DFT results

[DFT-PBE] ZrNbO4 (space group R-3m), -2.25% uniaxial deformation along [11-20]: V/N = 10.8 Å³ per atom